Simulation summary

Within r²SCAN, C_O–N_O in ordered Hf0.5Zr0.5O2 (#7) (polar orthorhombic phase, Hf and Zr in alternate (001) planes, charge +3, at a 4-fold site of O and a 3-fold site of O, C1 symmetry, local vibrational mode: the 2nd highest of 3, mainly a stretch of O-C) (remark: its lab check passed, but had no case like this; the structure may be metastable in r2SCAN) is found to have a harmonic wavenumber of 1044 cm⁻¹, a harmonic vibrational frequency with the defect's ¹⁴N replaced by ¹⁵N of 1043 cm⁻¹, a harmonic wavenumber ν̃ with the defect's carbon-12 atom replaced by carbon-13 of 1016 cm⁻¹ and a harmonic LVM frequency with one ¹⁶O located 1.37 Å from the defect C replaced by ¹⁸O of 1028 cm⁻¹.
gaseous SeH(OSiMe3) (name: hydrido(trimethylsiloxo)selenium) was studied in binary-encounter-Bethe (BEB) theory on Hartree-Fock orbitals with an ωB97M-V threshold (remark: not checked against measurements), where its total electron-impact ionization cross section at 70 eV equals 17.1 Å², its total electron-impact ionization cross section at 100 eV equals 16.6 Å², its total electron-impact ionization cross section at 200 eV equals 13.0 Å², its total electron-impact ionization cross section at 500 eV equals 7.53 Å² and its total electron-impact ionization cross section at 1000 eV equals 4.54 Å².
an extra Mn atom in amorphous HfSiO4 (charge 0, mean over cells) was studied in HSE06 on r2SCAN geometries (remark: not checked against measurements; a learned potential made the glass; a lower path may be missing), where its barrier for 10 Å migration out of its deepest site equals 2.10 eV.
Within HSE06 on r2SCAN+rVV10 geometries, tetragonal P42/nmc Hf0.5Zr0.5O2 co-doped with Ta on 12.5% of cation sites and N on 6.25% of anion sites (stress-free, one quasi-random Hf14Zr14Ta4O60N4 cell) (remark: the same calculation in r2SCAN+rVV10 missed its lab check) is found to have an energy relative to the polar orthorhombic Pca2_1 phase of 52.5 meV per formula unit.